Simulation summary

thermal ALD of Co on Co(0001) from CoCp2, then O2, then CH3OH, doses: 10 Pa for 2 s then 100 Pa for 10 s then 100 Pa for 10 s, with 5 s purges / a mean-field microkinetic model on optB88-vdW//rev-vdW-DF2 (worse than guessing on published processes) (remark: this model missed its lab check; the model has no sink for the precursor's carbon, so any that stays limits growth; no sign that the precursor is stable; saturation is unsure, as dense layers rebuild the surface) / upper edge of the ALD window within the scanned range of 50 to 400 °C: 400 °C
thermal ALD of nickel on Ni(111) from (η5-cyclopentadienyl)nitrosylnickel, then O3, then H2, doses: 10 Pa for 2 s then 100 Pa for 10 s then 100 Pa for 10 s, with 5 s purges / a mean-field microkinetic model on rev-vdW-DF2 (worse than guessing on published processes) (remark: this model missed its lab check; may miss an oxide, with no Hubbard U; the model has no sink for the precursor's carbon, so any that stays limits growth; no sign that the precursor is stable; the precursor may go on decomposing, so the real window may end far lower; the film may be impure) / upper edge of the ALD window within the scanned range of 50 to 400 °C: 400 °C